Compound  System  Theory  Remark  Stable charge across the gap of Si [e]
N on O's site near the interface of SiO2 on Si(001)  1.3 Å from interface 2 in a-SiO2, coordinated by 2 Si  HSE06  one site in one model; shallow levels aren't counted; includes a wider rearrangement of the stack  -1